## NaBTiO₄ [#82]
LDA+U results
remark: doubtful
mean electron effective mass: 1.85 electron masses